{"formula": "C18H14O2Se2", "sg": "P-1", "case": "ε_biax = -1.5% in the (001) plane", "xc": "rVV10", "remark": "doubtful", "electron band mass [m0]": 1.16}
{"formula": "SrZrBiSbO8", "sg": "Cm", "xc": "GGA-PBEsol", "cell volume per atom [A^3/atom]": 14}
{"formula": "La3Ru2Ge3", "sg": "C2/m", "xc": "PET-OMat-S (machine-learned potential)", "cell volume per atom [A^3/atom]": 24}
{"formula": "Cu2CdO4", "sg": "I41/a", "case": "-1.5% biaxial strain in the (001) plane", "xc": "HSE", "remark": "doubtful: two programs disagree under PBEsol", "calculated energy gap [eV]": 1.7}
{"formula": "Ag3TlZrS4", "sg": "P-43m", "xc": "HSE", "cell volume per atom [A^3/atom]": 28}
{"formula": "RuSe2", "sg": "P4_2/mnm", "xc": "OFR2", "remark": "doubtful: the average over energy may be far from the value at the Fermi level itself, and can even change the other way", "electronic DOS in a window of about ±0.2 eV centered on the Fermi energy [states/eV per atom]": 0.494}
{"formula": "Zn3Y2O6", "sg": "R3m", "xc": "evGW0@r2SCAN", "calculated minimum direct band gap [eV]": 3.266}
{"formula": "EuAg2Si2", "sg": "I4/mmm", "case": "ε_biax = +0.8% in the (110) plane", "xc": "GGA-PBEsol", "perpendicular strain ε⊥ along the (110) normal [%]": -0.709}
{"formula": "La3Rh2InGa2", "sg": "Amm2", "xc": "HSE", "electronic DOS in a window of about ±0.2 eV centered on the Fermi energy [states/eV per atom]": 0.630}
{"formula": "La5Sn2O12", "sg": "C2/m", "xc": "BLYP", "remark": "doubtful: it includes the strain energy of another functional's geometry", "ΔEf [eV per atom]": -3.0}
{"formula": "CaMgAg2Au3", "sg": "C2", "xc": "GGA-PBEsol", "ΔEf [eV per atom]": -0.5}
{"formula": "Ba3Sc4O9", "sg": "R3", "case": "on the lattice of Sr3Sc4O9", "xc": "HLE16", "electron band mass [m0]": 0.99}
{"formula": "BaSb2O6", "sg": "P-31m", "xc": "LDA", "remark": "doubtful: it includes the strain energy of another functional's geometry", "ΔEf [eV per atom]": -2.2}
{"formula": "MgCd3Se3Te", "sg": "Pmm2", "xc": "HSE", "remark": "doubtful: it includes the strain energy of another functional's geometry", "ΔEf [eV per atom]": -0.7}
{"formula": "Ce2O3", "sg": "P-3m1", "xc": "GGA-PBEsol", "a-axis lattice constant [angstrom]": 3.789, "c [angstrom]": 5.933, "density ρ [g/cc]": 7.389, "mean distance to the closest neighbouring atom [angstrom]": 2.357, "shortest bond length from O to its first coordination sphere [angstrom]": 2.290, "largest O–ligand distance in the first coordination shell [angstrom]": 2.622, "measured": "a = 3.88, c = 6.06 Å (D5_2 type, trigonal), density = 6.86 g/cm³ (hexagonal, 298 K)"}
{"formula": "MgZn3STe3", "sg": "Amm2", "case": "under uniaxial strain of -2% in the [100] direction", "xc": "TPSSh", "calculated energy gap [eV]": 1.2}